## SiHfS4 (Cmmm)
PBEsol results
electronic DOS in a window of about ±0.2 eV centered on the Fermi energy: 0.119 states/eV per atom